formula & symmetry & case & functional & remark & result \\
\hline
MgCd$_2$S$_3$ & P3m1 & - & DFT-HSE06 & - & theoretical widest gap near the Fermi level 2.546 eV; theoretical gap between filled and empty levels 2.546 eV \\
SnPt$_2$SSe$_5$ & P3m1 & neutral S vacancy (V$_{S}$), 36-site supercell, all Δμ = 0 relative to the elemental phases & r²SCAN+D3(BJ) & - & formation energy 2.20 eV \\
Au$_7$In$_6$Sn$_2$ & R3 & Zn on the In site (Zn$_{In}$) (11-fold site), 1 out of 12 & DFT-PBEsol & - & density of states within about 0.4 eV of the Fermi level 0.373 states/eV per atom \\
BeZnSn$_2$As$_4$(100) slab & I$\bar{4}$ & thickness t = 8.6 Å & r²SCAN+SOC & doubtful: it includes the strain energy of another functional's geometry & surface energy 0.90 J/m² \\
HfCrAl$_4$(001) slab & Pmma & thickness t = 13.1 Å & HSE12 & - & density of states within about 0.2 eV of the Fermi level 0.235 states/eV per atom; spin polarisation near the Fermi level 24.95 %; largest spin moment on one atom 3.788 μB \\
InAl$_2$As$_3$ & Cmc2$_1$ & - & DFT-HSE06 & - & theoretical smallest direct gap 2.003 eV \\
Ba$_2$SrCa(110) slab & P4mm & thickness t = 6.8 Å & WC & - & surface energy 0.57 J/m² \\
CdZnO$_2$(100) slab & Pna2$_1$ & thickness t = 5.9 Å & HISS & - & theoretical smallest direct gap 2.879 eV \\
MgMo$_3$S$_4$ & P$\bar{1}$ & Sb on the S site (Sb$_{S}$) (site 3 of 4), 1 out of 16 & DFT-HSE06 & - & substitution energy 2.87 eV \\
MoReS3Se & Pmm2 & Bi substituting for Re (next to 4 S and 2 Se), 1 in 4 & MACE-MPA-0 (machine-learned potential) & doubtful: it includes the strain energy of another functional's geometry & substitution energy 4.00 eV \\
Hf2Pt9Sb & P4/mmm & neutral Pt vacancy (site 2 of 4), 24-atom cell & optB88-vdW & - & density of states within about 0.4 eV of the Fermi level 0.423 states/eV per atom \\
Cu3AsS4 & P-43m & Sn substituting for Cu, 1 in 12 & v2-sregTM & - & density of states within about 0.4 eV of the Fermi level 0.406 states/eV per atom \\